{"compound": "a-SiO2 (4.1 OH/nm²)", "system": "MoO2Cl2 adsorbed on a full inhibitor layer of (diethylamino)trimethylsilane (bound by SiMe3(NEt2) + H* → SiC3H9* + C4H11N; 2.8 per nm²), supercell area of 1.45 nm²", "method": "transition-state theory on HSE06-D3(BJ)//r2SCAN+rVV10", "remark": "not checked against measurements; one patch of a glass that a learned potential made; the slab has a lower form; with estimated vibrations", "log10[k_des,mol (s⁻¹)] at 250 °C": 11.9, "log10[k_des,mol (s⁻¹)] at 400 °C": 12.9}
{"compound": "amorphous Si3N4 with 4.3 NH2 and 4.3 NH per nm²", "system": "tricarbonyl(2,3-dimethylbutadiene)ruthenium adsorbed on a full inhibitor layer of acetylacetone (enol) (bound by Hacac + NH2* → C5H7O2* + NH3; 3.4 per nm²), 1.16 nm² cell", "method": "transition-state theory on r2SCAN+rVV10", "remark": "not checked against measurements; one patch of a glass that a learned potential made; the slab has a lower form; with estimated vibrations", "log10[k_des,mol (s⁻¹)] at 150 °C": 12.7}
{"compound": "clean Cu(111) surface", "system": "MoO2Cl2 adsorbed on a full inhibitor layer of butanethiol (bound by BuSH → C4H9S* + ½ H2; 6.1 per nm²), supercell area of 1.48 nm²", "method": "transition-state theory on optB88-vdW//r2SCAN+rVV10", "remark": "not checked against measurements; with estimated vibrations", "log10[k_des,mol (s⁻¹)] at 250 °C": 11.6, "log10[k_des,mol (s⁻¹)] at 400 °C": 12.7}
{"compound": "clean W(110) surface", "system": "Mo(C6H6)2 adsorbed on a full inhibitor layer of acetic acid (bound by AcOH → C2H3O2* + ½ H2; 7.4 per nm²), less one molecule per cell,, supercell area of 1.48 nm²", "method": "transition-state theory on optB88-vdW//r2SCAN+rVV10", "remark": "not checked against measurements; a structure isn't fully relaxed; with estimated vibrations", "log10[k_des,mol (s⁻¹)] at 150 °C": 12.2, "log10[k_des,mol (s⁻¹)] at 250 °C": 13.0}
{"compound": "pristine (100) surface of TiN", "system": "bis(ethylbenzene)molybdenum adsorbed on a full inhibitor layer of butanethiol (bound by BuSH → C4H9S* + ½ H2; 5.6 per nm²), supercell area of 1.78 nm²", "method": "transition-state theory on optB88-vdW//r2SCAN+rVV10", "remark": "not checked against measurements; a structure isn't fully relaxed; its electronic state is in doubt; the reference layer relaxed to a lower form; with estimated vibrations", "log10[k_des,mol (s⁻¹)] at 150 °C": 10.1, "log10[k_des,mol (s⁻¹)] at 250 °C": 11.7, "log10[k_des,mol (s⁻¹)] at 350 °C": 12.8}
{"compound": "a-Al2O3 (7.2 OH/nm²)", "system": "bis(tert-butylimido)bis(dimethylamido)molybdenum adsorbed on a full inhibitor layer of bis(dimethylamino)dimethylsilane (bound by SiMe2(NMe2)2 + H* → SiC4H12N* + C2H7N; 1.8 per nm²), supercell area of 1.11 nm²", "method": "transition-state theory on HSE06-D3(BJ)//r2SCAN+rVV10", "remark": "not checked against measurements; crowded by its periodic images; one patch of a glass that a learned potential made; the slab has a lower form; with estimated vibrations", "log10[k_des,mol (s⁻¹)] at 150 °C": 12.0}
{"compound": "Si(100)-(2×1):Cl with one Cl per dimer atom", "system": "methylsilane adsorbed, supercell area of 1.18 nm²", "method": "transition-state theory on optB88-vdW//r2SCAN+rVV10", "remark": "not checked against measurements", "log10[k_des,mol (s⁻¹)] at 150 °C": 12.6, "log10[k_des,mol (s⁻¹)] at 250 °C": 13.0}
{"compound": "clean Ru(0001) surface", "system": "(cyclopentadienyl)tris(dimethylamido)hafnium adsorbed on a full inhibitor layer of trimethoxy(propyl)silane (bound by Si(nPr)(OMe)3 → SiC6H15O3* + ½ H2; 1.9 per nm²), supercell area of 1.57 nm²", "method": "transition-state theory on rev-vdW-DF2//r2SCAN+rVV10", "remark": "not checked against measurements; with estimated vibrations", "log10[k_des,mol (s⁻¹)] at 150 °C": 12.6}
{"compound": "amorphous HfO2 surface with 6.7 OH groups per nm² following the reaction MoCl5 → MoCl4* + Cl*", "system": "H2 adsorbed, supercell area of 1.19 nm²", "method": "transition-state theory on ωB97M-V//r2SCAN+rVV10", "remark": "not checked against measurements; one patch of a glass that a learned potential made", "log10[k_des,mol (s⁻¹)] at 450 °C": 13.1}